monoclinic HfO2, Ta interstitial (Ta_i), charge 0, spin 1/2, about C1 symmetry, nucleus: Ta with 6 O at 2.07 to 2.35 Å and 3 Hf at 2.60 to 2.83 Å, part of the defect and with the most spin by HSE06 hybrid DFT (remark: transition-metal guests' couplings missed their lab check; the orbital term is left out, and may be large; the isotropic part lacks core polarization; in a test radical the isotropic part was over 25% off the all-electron value) → ¹⁸¹Ta anisotropic hyperfine parameter b (A∥ = a + 2b) 108 MHz
diamond cubic Si (Fd-3m), Ta on Si's site, charge -1, spin 1, about Td symmetry, nucleus: Ta with 4 Si at 2.49 Å, part of the defect and with the most spin by HSE06 hybrid DFT (remark: transition-metal guests' couplings missed their lab check; the orbital term is left out, and may be large; the isotropic part lacks core polarization; in a test radical the isotropic part was over 25% off the all-electron value) → ¹⁸¹Ta anisotropic hyperfine parameter b (A∥ = a + 2b) 0.00 MHz